TiPd₈ (001) surface (I4/mmm), 5.8 Å film by DFT-r2SCAN -> average nearest-neighbour interatomic distance 2.656 angstrom, separation of the film's two opposite outermost atomic planes 3.961 angstrom, separation of the closest pair of atoms 2.605 angstrom
Sc₃Zn₂In (110) surface (P4/mmm), 11.7 Å film by DFT-r2SCAN -> average nearest-neighbour interatomic distance 2.883 angstrom, separation of the film's two opposite outermost atomic planes 9.546 angstrom, separation of the closest pair of atoms 2.820 angstrom
Ga2MnWO8 (Cmmm), (010) surface, 10.0 Å film by DFT-r2SCAN -> average nearest-neighbour interatomic distance 1.887 angstrom, separation of the film's two opposite outermost atomic planes 9.075 angstrom, separation of the closest pair of atoms 1.799 angstrom
ZrTa₂C (100) surface (Cmmm), 7.2 Å film by DFT-r2SCAN -> average nearest-neighbour interatomic distance 2.199 angstrom, separation of the film's two opposite outermost atomic planes 5.107 angstrom, separation of the closest pair of atoms 2.124 angstrom
Sc₃S₂ (0001) surface (R3̄c), 11.7 Å film by DFT-r2SCAN -> average nearest-neighbour interatomic distance 2.496 angstrom, separation of the film's two opposite outermost atomic planes 11.62 angstrom, separation of the closest pair of atoms 2.485 angstrom
Pb₂SnSSe₂ (100) surface (Imm2), 8.4 Å film by DFT-HSE06 -> average nearest-neighbour interatomic distance 2.732 angstrom, separation of the film's two opposite outermost atomic planes 6.639 angstrom, separation of the closest pair of atoms 2.597 angstrom
Sc6Ga2N (Fm-3m), (111) surface, 20.1 Å film by DFT-r2SCAN -> average nearest-neighbour interatomic distance 2.366 angstrom, separation of the film's two opposite outermost atomic planes 17.87 angstrom, separation of the closest pair of atoms 2.150 angstrom
Mn₅Fe₂Ni₃ (110) surface (Cmmm), 9.3 Å film by DFT-PBEsol (remark: doubtful) -> average nearest-neighbour interatomic distance 2.360 angstrom, separation of the film's two opposite outermost atomic planes 8.764 angstrom, separation of the closest pair of atoms 2.175 angstrom